Relaxed structures from a DFT study of the reaction GaCl(g) → GaCl* (adsorption of a growth species) on clean InAs(001)-β2(2×4)

They can include metastable forms and reference structures, such as a clean host or a free molecule. Learned potentials proposed many of the starting structures, and made any amorphous part.

A slab (As56ClGaH24In44), relaxed in r2SCAN+rVV10 with the first 56 atoms held:
126
Lattice="17.2042 0 0 0 17.2042 0 0 0 25" pbc="T T F"
H 0.987 0 6
H 3.314 0 6
H 7.615 0 6
H 9.589 0 6
H 11.916 0 6
H 16.217 0 6
H 3.314 4.301 6
H 5.288 4.301 6
H 7.615 4.301 6
H 11.916 4.301 6
H 13.89 4.301 6
H 16.217 4.301 6
H 0.987 8.602 6
H 3.314 8.602 6
H 7.615 8.602 6
H 9.589 8.602 6
H 11.916 8.602 6
H 16.217 8.602 6
H 3.314 12.903 6
H 5.288 12.903 6
H 7.615 12.903 6
H 11.916 12.903 6
H 13.89 12.903 6
H 16.217 12.903 6
As 2.15 0 6.994
As 6.452 0 6.994
As 10.753 0 6.994
As 15.054 0 6.994
As 2.15 4.301 6.994
As 6.452 4.301 6.994
As 10.753 4.301 6.994
As 15.054 4.301 6.994
As 2.15 8.602 6.994
As 6.452 8.602 6.994
As 10.753 8.602 6.994
As 15.054 8.602 6.994
As 2.15 12.903 6.994
As 6.452 12.903 6.994
As 10.753 12.903 6.994
As 15.054 12.903 6.994
In 2.15 2.15 8.514
In 6.452 2.15 8.514
In 10.753 2.15 8.514
In 15.054 2.15 8.514
In 2.15 6.452 8.514
In 6.452 6.452 8.514
In 10.753 6.452 8.514
In 15.054 6.452 8.514
In 2.15 10.753 8.514
In 6.452 10.753 8.514
In 10.753 10.753 8.514
In 15.054 10.753 8.514
In 2.15 15.054 8.514
In 6.452 15.054 8.514
In 10.753 15.054 8.514
In 15.054 15.054 8.514
As 12.891 10.706 9.95
As 12.901 2.101 9.964
As 0.051 2.25 9.967
As 4.326 2.189 10.029
As 8.622 2.257 10.015
As 4.327 6.436 10.04
As 8.623 6.362 10.021
As 4.323 10.778 10.035
As 0.038 10.852 10.005
As 8.619 10.868 10.009
As 8.622 14.939 10.022
As 4.324 15.025 10.033
As 12.974 6.388 10.104
As 17.194 6.388 10.14
As 17.187 15.013 10.146
As 12.97 15.07 10.116
In 8.7 17.201 11.341
In 8.705 8.626 11.358
In 4.395 0.007 11.462
In 16.99 0.128 11.49
In 4.407 8.61 11.492
In 13.216 8.617 11.488
In 17.106 8.689 11.482
In 13.329 0.08 11.566
In 13.165 4.151 11.61
In 4.463 4.31 11.645
In 12.991 12.811 11.551
In 4.461 12.901 11.642
In 17.159 4.207 11.729
In 8.691 4.306 11.691
In 0.049 12.839 11.744
In 8.674 12.888 11.717
As 2.11 0.018 12.849
As 6.58 0.008 12.845
As 10.949 0.025 12.78
As 10.931 8.627 12.771
As 2.143 8.623 12.93
As 6.601 8.621 12.864
As 15.11 9.477 13.134
As 15.022 11.984 13.109
As 2.284 4.308 13.227
As 10.898 4.286 13.203
As 10.853 12.885 13.212
As 15.18 0.904 13.272
As 15.129 3.405 13.267
As 6.57 4.314 13.333
As 2.306 12.896 13.272
As 6.551 12.898 13.339
In 2.924 1.994 14.349
In 10.212 1.99 14.322
In 10.25 6.619 14.282
In 2.922 15.247 14.342
In 10.247 15.219 14.275
In 2.974 6.602 14.37
In 3.006 10.598 14.411
In 10.925 10.545 14.592
In 6.588 15.297 14.642
In 6.583 1.913 14.652
In 6.656 6.715 14.67
In 6.765 10.512 14.684
Ga 13.657 10.716 15.001
As 8.671 1.224 16.249
As 8.775 7.412 16.25
As 8.896 9.891 16.212
As 8.693 15.945 16.22
As 4.503 15.965 16.25
As 4.498 1.244 16.255
As 4.564 7.361 16.264
As 4.628 9.848 16.269
Cl 14.852 10.735 16.819

A slab (As56ClGaH24In44), relaxed in r2SCAN+rVV10 with the first 56 atoms held:
126
Lattice="17.2042 0 0 0 17.2042 0 0 0 25" pbc="T T F"
H 0.987 0 6
H 3.314 0 6
H 7.615 0 6
H 9.589 0 6
H 11.916 0 6
H 16.217 0 6
H 3.314 4.301 6
H 5.288 4.301 6
H 7.615 4.301 6
H 11.916 4.301 6
H 13.89 4.301 6
H 16.217 4.301 6
H 0.987 8.602 6
H 3.314 8.602 6
H 7.615 8.602 6
H 9.589 8.602 6
H 11.916 8.602 6
H 16.217 8.602 6
H 3.314 12.903 6
H 5.288 12.903 6
H 7.615 12.903 6
H 11.916 12.903 6
H 13.89 12.903 6
H 16.217 12.903 6
As 2.15 0 6.994
As 6.452 0 6.994
As 10.753 0 6.994
As 15.054 0 6.994
As 2.15 4.301 6.994
As 6.452 4.301 6.994
As 10.753 4.301 6.994
As 15.054 4.301 6.994
As 2.15 8.602 6.994
As 6.452 8.602 6.994
As 10.753 8.602 6.994
As 15.054 8.602 6.994
As 2.15 12.903 6.994
As 6.452 12.903 6.994
As 10.753 12.903 6.994
As 15.054 12.903 6.994
In 2.15 2.15 8.514
In 6.452 2.15 8.514
In 10.753 2.15 8.514
In 15.054 2.15 8.514
In 2.15 6.452 8.514
In 6.452 6.452 8.514
In 10.753 6.452 8.514
In 15.054 6.452 8.514
In 2.15 10.753 8.514
In 6.452 10.753 8.514
In 10.753 10.753 8.514
In 15.054 10.753 8.514
In 2.15 15.054 8.514
In 6.452 15.054 8.514
In 10.753 15.054 8.514
In 15.054 15.054 8.514
As 12.896 2.061 9.969
As 4.324 2.177 10.028
As 8.619 2.245 10.016
As 0.045 2.253 9.972
As 8.62 6.346 10.023
As 4.325 6.42 10.031
As 12.898 10.707 9.969
As 4.325 10.782 10.026
As 0.048 10.859 9.964
As 8.622 10.862 10.02
As 4.326 15.024 10.029
As 8.623 14.967 10.028
As 17.189 6.432 10.131
As 12.971 6.459 10.131
As 12.97 15.03 10.132
As 17.193 15.013 10.125
In 8.713 0.011 11.39
In 8.701 8.604 11.353
In 16.989 0.113 11.472
In 13.053 4.17 11.533
In 4.391 8.603 11.46
In 16.986 8.741 11.487
In 4.395 17.202 11.466
In 13.285 0.031 11.592
In 4.443 4.297 11.638
In 13.328 8.686 11.574
In 13.155 12.773 11.605
In 4.444 12.902 11.636
In 0.022 4.249 11.686
In 8.641 4.286 11.696
In 17.14 12.831 11.702
In 8.679 12.913 11.701
As 2.101 0.001 12.838
As 10.937 0.03 12.835
As 2.104 8.615 12.843
As 6.575 8.601 12.848
As 10.95 8.621 12.797
As 6.572 0.002 12.859
As 15.106 3.349 13.117
As 2.271 4.295 13.237
As 10.836 4.284 13.196
As 2.258 12.901 13.204
As 10.882 12.906 13.222
As 15.172 0.852 13.259
As 6.529 4.287 13.341
As 15.18 9.518 13.273
As 15.121 12.02 13.255
As 6.543 12.904 13.327
In 2.906 1.965 14.348
In 2.909 6.631 14.327
In 10.242 6.616 14.301
In 2.907 10.596 14.338
In 10.203 10.598 14.327
In 2.903 15.215 14.323
In 10.202 15.228 14.327
In 10.463 1.98 14.541
In 6.573 6.689 14.646
In 6.591 1.89 14.686
In 6.568 10.508 14.652
In 6.568 15.297 14.664
Ga 13.539 4.453 15.025
Cl 12.72 2.238 15.787
As 8.674 7.342 16.233
As 4.481 7.362 16.242
As 4.478 9.845 16.247
As 4.462 15.953 16.244
As 4.469 1.233 16.258
As 8.65 1.247 16.281
As 8.658 9.825 16.251
As 8.654 15.965 16.266

A slab (As56ClGaH24In44), relaxed in r2SCAN+rVV10 with the first 56 atoms held:
126
Lattice="17.2042 0 0 0 17.2042 0 0 0 25" pbc="T T F"
H 0.987 0 6
H 3.314 0 6
H 7.615 0 6
H 9.589 0 6
H 11.916 0 6
H 16.217 0 6
H 3.314 4.301 6
H 5.288 4.301 6
H 7.615 4.301 6
H 11.916 4.301 6
H 13.89 4.301 6
H 16.217 4.301 6
H 0.987 8.602 6
H 3.314 8.602 6
H 7.615 8.602 6
H 9.589 8.602 6
H 11.916 8.602 6
H 16.217 8.602 6
H 3.314 12.903 6
H 5.288 12.903 6
H 7.615 12.903 6
H 11.916 12.903 6
H 13.89 12.903 6
H 16.217 12.903 6
As 2.15 0 6.994
As 6.452 0 6.994
As 10.753 0 6.994
As 15.054 0 6.994
As 2.15 4.301 6.994
As 6.452 4.301 6.994
As 10.753 4.301 6.994
As 15.054 4.301 6.994
As 2.15 8.602 6.994
As 6.452 8.602 6.994
As 10.753 8.602 6.994
As 15.054 8.602 6.994
As 2.15 12.903 6.994
As 6.452 12.903 6.994
As 10.753 12.903 6.994
As 15.054 12.903 6.994
In 2.15 2.15 8.514
In 6.452 2.15 8.514
In 10.753 2.15 8.514
In 15.054 2.15 8.514
In 2.15 6.452 8.514
In 6.452 6.452 8.514
In 10.753 6.452 8.514
In 15.054 6.452 8.514
In 2.15 10.753 8.514
In 6.452 10.753 8.514
In 10.753 10.753 8.514
In 15.054 10.753 8.514
In 2.15 15.054 8.514
In 6.452 15.054 8.514
In 10.753 15.054 8.514
In 15.054 15.054 8.514
As 12.9 2.115 9.973
As 4.325 2.182 10.026
As 0.048 2.255 9.969
As 8.621 2.269 10.021
As 8.618 6.344 10.015
As 4.324 6.427 10.031
As 12.903 10.745 9.972
As 4.324 10.777 10.03
As 0.045 10.853 9.975
As 8.618 10.864 10.013
As 4.326 15.024 10.029
As 8.622 14.957 10.023
As 12.958 6.416 10.114
As 17.197 6.39 10.115
As 17.189 15.015 10.138
As 12.975 15.055 10.144
In 8.671 8.602 11.341
In 8.7 0.013 11.353
In 17.04 8.689 11.437
In 4.386 0.003 11.461
In 16.975 0.13 11.486
In 4.381 8.602 11.476
In 13.218 8.663 11.497
In 13.33 0.086 11.572
In 13.123 4.172 11.629
In 4.447 4.302 11.637
In 13.147 12.802 11.633
In 4.441 12.9 11.634
In 17.148 4.228 11.712
In 8.683 4.313 11.717
In 17.139 12.827 11.719
In 8.673 12.905 11.7
As 2.097 0.01 12.84
As 6.571 0.003 12.846
As 10.947 0.006 12.799
As 10.894 8.616 12.762
As 2.098 8.607 12.873
As 6.567 8.598 12.856
As 2.263 4.301 13.211
As 10.876 4.305 13.217
As 15.164 9.484 13.166
As 2.259 12.9 13.212
As 10.875 12.902 13.226
As 15.176 0.931 13.279
As 15.12 3.455 13.258
As 6.543 4.308 13.33
As 15.111 12.03 13.29
As 6.541 12.899 13.329
Ga 14.706 6.942 13.87
In 2.904 1.987 14.337
In 10.222 1.995 14.323
In 2.928 6.606 14.335
In 2.917 10.598 14.349
In 10.209 10.583 14.325
In 2.9 15.223 14.32
In 10.198 15.226 14.312
In 10.503 6.652 14.455
In 6.565 1.913 14.649
In 6.56 15.298 14.647
In 6.625 6.697 14.671
In 6.587 10.502 14.664
Cl 12.93 6.89 15.506
As 4.476 1.24 16.246
As 8.657 1.246 16.244
As 8.713 7.333 16.244
As 4.498 7.356 16.239
As 4.467 15.961 16.237
As 8.651 15.967 16.246
As 4.489 9.842 16.252
As 8.681 9.818 16.262

A slab (As56ClGaH24In44), relaxed in r2SCAN+rVV10 with the first 56 atoms held:
126
Lattice="17.2042 0 0 0 17.2042 0 0 0 25" pbc="T T F"
H 0.987 0 6
H 3.314 0 6
H 7.615 0 6
H 9.589 0 6
H 11.916 0 6
H 16.217 0 6
H 3.314 4.301 6
H 5.288 4.301 6
H 7.615 4.301 6
H 11.916 4.301 6
H 13.89 4.301 6
H 16.217 4.301 6
H 0.987 8.602 6
H 3.314 8.602 6
H 7.615 8.602 6
H 9.589 8.602 6
H 11.916 8.602 6
H 16.217 8.602 6
H 3.314 12.903 6
H 5.288 12.903 6
H 7.615 12.903 6
H 11.916 12.903 6
H 13.89 12.903 6
H 16.217 12.903 6
As 2.15 0 6.994
As 6.452 0 6.994
As 10.753 0 6.994
As 15.054 0 6.994
As 2.15 4.301 6.994
As 6.452 4.301 6.994
As 10.753 4.301 6.994
As 15.054 4.301 6.994
As 2.15 8.602 6.994
As 6.452 8.602 6.994
As 10.753 8.602 6.994
As 15.054 8.602 6.994
As 2.15 12.903 6.994
As 6.452 12.903 6.994
As 10.753 12.903 6.994
As 15.054 12.903 6.994
In 2.15 2.15 8.514
In 6.452 2.15 8.514
In 10.753 2.15 8.514
In 15.054 2.15 8.514
In 2.15 6.452 8.514
In 6.452 6.452 8.514
In 10.753 6.452 8.514
In 15.054 6.452 8.514
In 2.15 10.753 8.514
In 6.452 10.753 8.514
In 10.753 10.753 8.514
In 15.054 10.753 8.514
In 2.15 15.054 8.514
In 6.452 15.054 8.514
In 10.753 15.054 8.514
In 15.054 15.054 8.514
As 12.901 2.089 9.975
As 0.045 2.25 9.973
As 4.324 2.178 10.027
As 8.618 2.247 10.015
As 8.618 6.338 10.014
As 4.325 6.422 10.031
As 12.901 10.72 9.971
As 4.326 10.774 10.028
As 8.62 10.844 10.018
As 0.048 10.854 9.97
As 8.622 14.938 10.021
As 4.326 15.017 10.03
As 17.201 6.433 10.109
As 12.956 6.464 10.113
As 12.978 15.045 10.149
As 17.186 15.023 10.144
In 8.693 17.196 11.349
In 8.699 8.586 11.36
In 16.97 0.135 11.508
In 4.393 8.599 11.473
In 16.997 8.721 11.48
In 4.382 17.2 11.458
In 13.323 0.069 11.594
In 13.043 4.194 11.552
In 4.44 4.299 11.637
In 13.286 8.683 11.564
In 13.169 12.777 11.622
In 4.443 12.893 11.639
In -0.002 4.264 11.66
In 8.651 4.294 11.697
In 17.131 12.825 11.713
In 8.68 12.886 11.703
As 2.095 0.001 12.846
As 10.93 8.586 12.781
As 6.567 17.195 12.846
As 10.937 17.174 12.8
As 2.104 8.608 12.855
As 6.579 8.588 12.854
As 15.115 3.51 13.158
As 2.261 4.301 13.221
As 10.839 4.266 13.183
As 2.258 12.892 13.209
As 10.885 12.877 13.221
As 15.161 0.951 13.303
As 6.532 4.297 13.33
As 15.171 9.456 13.255
As 15.124 11.991 13.277
As 6.545 12.886 13.33
Ga 14.721 6.17 13.804
In 2.901 1.979 14.337
In 10.213 1.963 14.31
In 2.93 6.62 14.329
In 2.921 10.588 14.346
In 10.218 10.559 14.326
In 2.899 15.208 14.322
In 10.193 15.188 14.317
In 10.507 6.601 14.443
In 6.564 1.902 14.647
In 6.556 15.284 14.647
In 6.63 6.688 14.67
In 6.593 10.487 14.667
Cl 12.973 6.439 15.441
As 4.475 1.236 16.246
As 8.656 1.231 16.242
As 4.504 7.348 16.238
As 8.727 7.306 16.24
As 4.465 15.957 16.237
As 8.647 15.952 16.246
As 4.494 9.832 16.252
As 8.689 9.792 16.262

A slab (As56ClGaH24In44), relaxed in r2SCAN+rVV10 with the first 56 atoms held:
126
Lattice="17.2042 0 0 0 17.2042 0 0 0 25" pbc="T T F"
H 0.987 0 6
H 3.314 0 6
H 7.615 0 6
H 9.589 0 6
H 11.916 0 6
H 16.217 0 6
H 3.314 4.301 6
H 5.288 4.301 6
H 7.615 4.301 6
H 11.916 4.301 6
H 13.89 4.301 6
H 16.217 4.301 6
H 0.987 8.602 6
H 3.314 8.602 6
H 7.615 8.602 6
H 9.589 8.602 6
H 11.916 8.602 6
H 16.217 8.602 6
H 3.314 12.903 6
H 5.288 12.903 6
H 7.615 12.903 6
H 11.916 12.903 6
H 13.89 12.903 6
H 16.217 12.903 6
As 2.15 0 6.994
As 6.452 0 6.994
As 10.753 0 6.994
As 15.054 0 6.994
As 2.15 4.301 6.994
As 6.452 4.301 6.994
As 10.753 4.301 6.994
As 15.054 4.301 6.994
As 2.15 8.602 6.994
As 6.452 8.602 6.994
As 10.753 8.602 6.994
As 15.054 8.602 6.994
As 2.15 12.903 6.994
As 6.452 12.903 6.994
As 10.753 12.903 6.994
As 15.054 12.903 6.994
In 2.15 2.15 8.514
In 6.452 2.15 8.514
In 10.753 2.15 8.514
In 15.054 2.15 8.514
In 2.15 6.452 8.514
In 6.452 6.452 8.514
In 10.753 6.452 8.514
In 15.054 6.452 8.514
In 2.15 10.753 8.514
In 6.452 10.753 8.514
In 10.753 10.753 8.514
In 15.054 10.753 8.514
In 2.15 15.054 8.514
In 6.452 15.054 8.514
In 10.753 15.054 8.514
In 15.054 15.054 8.514
As 12.901 2.126 9.969
As 0.05 2.245 9.967
As 4.327 2.182 10.027
As 8.623 2.268 10.021
As 8.617 6.337 10.01
As 4.323 6.431 10.036
As 0.039 10.842 9.995
As 4.322 10.772 10.035
As 12.901 10.77 9.958
As 8.614 10.89 9.999
As 8.624 14.948 10.027
As 4.326 15.022 10.031
As 12.979 6.407 10.127
As 17.189 6.364 10.136
As 17.193 15.004 10.132
As 12.97 15.077 10.124
In 8.706 0.008 11.346
In 8.618 8.621 11.29
In 4.394 0.002 11.462
In 16.986 0.115 11.479
In 4.374 8.602 11.49
In 13.211 8.677 11.468
In 17.087 8.671 11.456
In 13.328 0.094 11.558
In 4.463 4.302 11.638
In 13.113 12.842 11.603
In 4.454 12.898 11.64
In 13.156 4.16 11.65
In 17.15 4.19 11.739
In 8.703 4.311 11.721
In 17.162 12.833 11.722
In 8.687 12.9 11.723
As 10.847 8.611 12.675
As 2.105 0.008 12.842
As 6.58 0.002 12.844
As 10.952 0.007 12.792
As 2.106 8.607 12.926
As 6.567 8.6 12.863
As 2.281 4.296 13.214
As 10.903 4.301 13.22
As 15.128 9.602 13.171
As 2.273 12.898 13.226
As 10.89 12.889 13.222
As 15.183 0.893 13.268
As 15.132 3.396 13.286
As 6.562 4.307 13.331
As 15.087 12.097 13.253
As 6.552 12.894 13.337
In 2.919 1.983 14.339
In 10.234 1.993 14.323
In 2.917 15.227 14.325
In 10.231 15.217 14.306
In 2.959 6.587 14.358
In 10.512 6.667 14.407
In 2.962 10.609 14.378
In 10.52 10.547 14.455
In 6.582 1.91 14.648
In 6.579 15.296 14.646
In 6.67 6.695 14.675
In 6.671 10.5 14.675
Ga 13.124 9.491 14.779
Cl 13.001 7.159 15.304
As 4.493 1.243 16.247
As 8.673 1.237 16.244
As 4.543 7.344 16.246
As 8.768 7.341 16.237
As 4.488 15.964 16.24
As 8.675 15.958 16.237
As 4.552 9.834 16.253
As 8.761 9.83 16.252

A slab (As56ClGaH24In44), relaxed in r2SCAN+rVV10 with the first 56 atoms held:
126
Lattice="17.2042 0 0 0 17.2042 0 0 0 25" pbc="T T F"
H 0.987 0 6
H 3.314 0 6
H 7.615 0 6
H 9.589 0 6
H 11.916 0 6
H 16.217 0 6
H 3.314 4.301 6
H 5.288 4.301 6
H 7.615 4.301 6
H 11.916 4.301 6
H 13.89 4.301 6
H 16.217 4.301 6
H 0.987 8.602 6
H 3.314 8.602 6
H 7.615 8.602 6
H 9.589 8.602 6
H 11.916 8.602 6
H 16.217 8.602 6
H 3.314 12.903 6
H 5.288 12.903 6
H 7.615 12.903 6
H 11.916 12.903 6
H 13.89 12.903 6
H 16.217 12.903 6
As 2.15 0 6.994
As 6.452 0 6.994
As 10.753 0 6.994
As 15.054 0 6.994
As 2.15 4.301 6.994
As 6.452 4.301 6.994
As 10.753 4.301 6.994
As 15.054 4.301 6.994
As 2.15 8.602 6.994
As 6.452 8.602 6.994
As 10.753 8.602 6.994
As 15.054 8.602 6.994
As 2.15 12.903 6.994
As 6.452 12.903 6.994
As 10.753 12.903 6.994
As 15.054 12.903 6.994
In 2.15 2.15 8.514
In 6.452 2.15 8.514
In 10.753 2.15 8.514
In 15.054 2.15 8.514
In 2.15 6.452 8.514
In 6.452 6.452 8.514
In 10.753 6.452 8.514
In 15.054 6.452 8.514
In 2.15 10.753 8.514
In 6.452 10.753 8.514
In 10.753 10.753 8.514
In 15.054 10.753 8.514
In 2.15 15.054 8.514
In 6.452 15.054 8.514
In 10.753 15.054 8.514
In 15.054 15.054 8.514
As 12.895 2.108 9.972
As 4.327 2.17 10.03
As 8.619 2.244 10.024
As 0.049 2.253 9.965
As 8.623 6.343 10.023
As 4.325 6.42 10.028
As 12.894 10.712 9.974
As 4.323 10.776 10.023
As 0.05 10.857 9.967
As 8.623 10.852 10.019
As 4.323 15.043 10.02
As 8.623 14.964 10.016
As 12.968 6.446 10.14
As 17.194 6.417 10.131
As 12.969 15.049 10.139
As 17.193 15.02 10.129
In 8.676 -0.001 11.385
In 8.699 8.598 11.358
In 4.404 0.002 11.485
In 16.985 0.125 11.479
In 4.386 8.599 11.461
In 16.983 8.728 11.476
In 13.32 0.075 11.567
In 13.164 4.18 11.599
In 4.434 4.293 11.628
In 13.325 8.679 11.565
In 13.165 12.785 11.602
In 4.434 12.915 11.603
In 17.136 4.229 11.698
In 8.673 4.291 11.7
In 17.133 12.836 11.699
In 8.672 12.912 11.681
As 2.103 0.007 12.844
As 6.57 8.588 12.849
As 10.942 8.608 12.819
As 10.937 17.201 12.81
As 2.101 8.619 12.852
As 6.567 17.109 12.9
As 2.253 4.298 13.203
As 10.881 4.289 13.215
As 2.26 12.935 13.197
As 10.872 12.925 13.216
As 15.175 0.914 13.261
As 15.12 3.415 13.253
As 6.533 4.269 13.316
As 15.177 9.517 13.263
As 15.12 12.017 13.257
As 6.531 12.916 13.279
In 2.895 1.99 14.341
In 10.195 1.981 14.332
In 2.888 6.612 14.319
In 10.2 6.603 14.312
In 2.9 10.631 14.309
In 10.19 10.621 14.305
In 2.911 15.236 14.347
In 10.174 15.228 14.344
In 6.552 1.865 14.645
In 6.549 6.662 14.63
In 6.551 10.556 14.601
In 6.55 15.21 14.781
As 4.469 7.315 16.24
As 8.631 7.302 16.248
As 4.47 9.792 16.209
As 8.633 9.779 16.216
As 4.461 1.255 16.256
As 8.643 1.253 16.263
As 4.439 15.976 16.295
As 8.659 15.974 16.305
Cl 6.571 12.777 16.979
Ga 6.556 10.643 18.024
